Compound; Space group; Case; Functional; Result
ZrPd₂(110) surface; I4/mmm; ZrPd₂ termination above ZrPd₂; r²SCAN; surface energy γ 1.51 J/m²
α-Si3N4; P31c; Rh on Si's site, site 6c at 0.08 0.51 0, in the growth that favours it most; r2SCAN with HSE06 band edges; formation energy with the Fermi level at midgap 5.51 eV